Simulation summary

BaTeF$_{6}$ (space group No. 43) was studied in r²SCAN, where its hydrostatic piezoelectric strain constant equals 15.2 pC/N, its minimum principal piezoelectric strain coefficient for a field along the polar axis equals -1.9 pC/N, its highest piezoelectric charge constant in shear equals 15.8 pC/N and its maximum thickness-shear electromechanical coupling coefficient k² equals 5.7 %.

Sr2H2IBr (space group P4mm) was studied in r²SCAN+rVV10, where its hydrostatic piezoelectric strain constant equals 1.9 pC/N, its minimum principal piezoelectric strain coefficient for a field along the polar axis equals -2.7 pC/N, its highest piezoelectric charge constant in shear equals 5.2 pC/N and its maximum thickness-shear electromechanical coupling coefficient k² equals 0.2 %.

rubidium germanium bromide (space group No. 33) was studied in r²SCAN+rVV10, where its hydrostatic piezoelectric strain constant equals 11.7 pC/N, its highest piezoelectric charge constant in shear equals 20.9 pC/N and its maximum thickness-shear electromechanical coupling coefficient k² equals 3.8 %.

Within r²SCAN, potassium bromate (space group No. 160) is found to have a hydrostatic piezoelectric strain constant of 32.4 pC/N, a minimum principal piezoelectric strain coefficient for a field along the polar axis of -6.2 pC/N, a highest piezoelectric charge constant in shear of 36.9 pC/N and a maximum thickness-shear electromechanical coupling coefficient k² of 14.9 %.

CuSc$_{3}$SiS$_{7}$ (space group No. 173) was studied in r²SCAN, where its hydrostatic piezoelectric strain constant equals 5.8 pC/N, its minimum principal piezoelectric strain coefficient for a field along the polar axis equals -5.1 pC/N, its highest piezoelectric charge constant in shear equals 19.4 pC/N and its maximum thickness-shear electromechanical coupling coefficient k² equals 4.0 %.

Within r²SCAN, BaTaNbO$_{6}$ (space group No. 7) is found to have a hydrostatic piezoelectric strain constant of 12.2 pC/N, a highest piezoelectric charge constant in shear of 39.4 pC/N and a maximum thickness-shear electromechanical coupling coefficient k² of 12.4 %.

Within r²SCAN, BaNbSbO$_{6}$ (space group No. 7) is found to have a hydrostatic piezoelectric strain constant of 20.7 pC/N, a highest piezoelectric charge constant in shear of 45.8 pC/N and a maximum thickness-shear electromechanical coupling coefficient k² of 12.8 %.

Ce$_{3}$GeO$_{8}$ (space group No. 121) was studied in r²SCAN, where its hydrostatic piezoelectric strain constant equals 0.0 pC/N, its highest piezoelectric charge constant in shear equals 30.5 pC/N and its maximum thickness-shear electromechanical coupling coefficient k² equals 11.6 %.

Within r²SCAN, LiCdPS$_{4}$ (space group No. 82) is found to have a hydrostatic piezoelectric strain constant of 0.0 pC/N, a highest piezoelectric charge constant in shear of 22.8 pC/N and a maximum thickness-shear electromechanical coupling coefficient k² of 2.6 %.

Within r²SCAN, Na$_{5}$AsS$_{4}$F$_{2}$ (space group No. 38) is found to have a hydrostatic piezoelectric strain constant of 3.1 pC/N, a minimum principal piezoelectric strain coefficient for a field along the polar axis of -9.1 pC/N, a highest piezoelectric charge constant in shear of 31.1 pC/N and a maximum thickness-shear electromechanical coupling coefficient k² of 15.7 %.

Na2GaAlSi2O8 (space group P-4) was studied in r²SCAN, where its hydrostatic piezoelectric strain constant equals 0.0 pC/N, its highest piezoelectric charge constant in shear equals 18.5 pC/N and its maximum thickness-shear electromechanical coupling coefficient k² equals 9.9 %.

Nd$_{3}$GaO$_{6}$ (space group No. 36) was studied in r²SCAN, where its hydrostatic piezoelectric strain constant equals 0.8 pC/N, its minimum principal piezoelectric strain coefficient for a field along the polar axis equals -0.8 pC/N, its highest piezoelectric charge constant in shear equals 6.6 pC/N and its maximum thickness-shear electromechanical coupling coefficient k² equals 1.5 %.